Calculations on tetragonal BaCuTe2 [P4/nmm, no. 129] with r²SCAN yield a lattice constant a of 4.910 Å, a lattice constant c of 10.31 Å, a density of 6.090 g/cm³, a mean distance to the nearest neighbour of 2.838 Å and a mean distance from Ba to its 14 nearest neighbours of 3.819 Å.

Calculations on tetragonal N8Sc6SnZn [P-42m, no. 111] with HSE yield a computed widest gap near the Fermi level of 2.708 eV and a computed gap between filled and empty levels of 2.708 eV.

Calculations on the (10-10) facet of hexagonal Cu3Ge2Sc3Si [P-62m, no. 189] (film 11.1 angstroms in thickness) with DFT-LDA (remark: doubtful) yield a work function of 3.3 eV.

With HISS, we obtain for the (010) facet of monoclinic AgF4Sc [P21/c, no. 14] (film 7.8 angstroms in thickness) an electron affinity of 3.2 eV.

With r2SCAN+SOC, we obtain for the Cd_Zn defect in tetragonal In2TiZn [P4/mmm, no. 123] (sublattice concentration 1/8) a density of states within about 0.4 eV of the Fermi level of 0.372 states/eV per atom.

Calculations on the (110) surface of LaZn4 [Cmcm] (10.6 Å film) with r²SCAN yield a mean distance to the nearest neighbour of 2.636 Å, a distance between the film's outermost nuclei of 8.612 Å and a shortest distance between two atoms of 2.464 Å.

With GGA-PBEsol, we obtain for the Fe_Ni defect in monoclinic In5Ni2Zr [C2/m, no. 12] (sublattice concentration 1/8) a substitution energy of 1.0 eV.

Calculations on the (100) facet of tetragonal Fr2NbRbTe4 [I-42m, no. 121] (film 18.4 angstroms in thickness) with r²SCAN (remark: doubtful: the cells may differ in a second way, such as a distortion that only some of them made, so their differences needn't come from the stated change) yield a computed smallest direct gap of 1.421 eV.

Calculations on H substituting for O (site 3 of 4) in La3AlO6 [Cmc21] (1 in 24) with r²SCAN yield a net spin moment of the cell of 1 μB and a largest spin moment on one atom of 0.054 μB.

With HSE, we obtain for the Hf_Pd (q = 0) defect (12-fold site) in rhombohedral Hf3Pd4 [R-3, no. 148] (supercell size: 28 atoms) a density of states within about 0.4 eV of the Fermi level of 0.560 states/eV per atom.

With r²SCAN, we obtain for Cs4MgAs2 [R-3m] a formation energy of -0.6 eV/atom.

With HSE, we obtain for As substituting for Se in Bi2S2Se [Immm] (11.1% As) a lattice constant a of 4.097 Å, a lattice constant b of 5.529 Å, a lattice constant c of 13.13 Å, a mean distance from the doped site to its 4 nearest neighbours of 2.952 Å and a change in volume per atom of -0.563 %.